Task: estimate the r²SCAN+rVV10 result for MnTe₂Zn (P4̄m2, No. 115).
Answer: maximum local magnetic moment 4.31 μ_B, magnetization 0.00 T and energy of the lowest non-ferromagnetic order relative to the ferromagnetic state -79 meV per magnetic atom